Calculated properties

VMo3B4 (Pm) was studied in optB88-vdW, where its D(E) averaged from about 0.4 eV below to about 0.4 eV above EF equals 0.519 states/eV per atom.